Task: estimate the GGA-PBEsol result for randomly distributed Pt vacancies in PtSi (Pnma) (concentration 6% on the platinum sublattice, 3.0 per 100 sites overall) (remark: the perfect host distorts too).
Answer: shortest distance from Pt to the nearest Pt 2.79 Å, shortest distance from Pt to the nearest Si 2.35 Å and shortest distance from Si to the nearest Si 2.42 Å